Simulation summary

tetragonal Au4Cu2Ga [I4/mmm] was studied in r2SCAN-L (remark: doubtful: it includes the strain energy of another functional's geometry), where its formation energy equals 0.0 eV/atom. tetragonal LiBa4CuC2O10 [I-42m] (+0.75% strain applied along the [100] axis) was studied in PET-OMAD-S+D3(BJ) (machine-learned potential), where its energy relative to the unstrained cell equals 0.316 meV/atom and its uniaxial stress, positive in tension equals 0.976 GPa. Within DFT-r2SCAN, rhombohedral Sb3Ga2N4As [R3m] is found to have a volume of 19 Å³/atom. tetragonal HfRhAu2 [P4/mmm] was studied in DFT-PBEsol, where its volume equals 17 Å³/atom. Within SevenNet-l3i5 (machine-learned potential), tetragonal V2Ru [P4/mmm] is found to have a bulk modulus of 236 GPa. Within r2SCAN0, Zn3HgS3Se [Amm2] is found to have a calculated band gap of 3.0 eV. Within LAK, monoclinic SnGe5S2Te4 [Cm] is found to have a calculated smallest direct gap of 0.622 eV. orthorhombic NbMo2C [Cmcm] was studied in DFT-r2SCAN, where its lowest optical phonon at the zone centre (negative if imaginary) equals 115.1 cm⁻¹.